Simulation summary

tetragonal magnesium difluoride / r2SCAN (remark: of the electrons alone, at long wavelengths) / refractive index: 1.39 / birefringence: 0.0106; vs expt.: refractive index 1.35 (infrared), size of the birefringence 0.012 (single crystal, green light, optically positive)
spinel cadmium selenochromite (space group Fd3̄m) / B3LYP (remark: of the electrons alone, at long wavelengths) / refractive index: 2.99 / birefringence: 0.000; vs expt.: refractive index 3.02 (spinel, 298 K)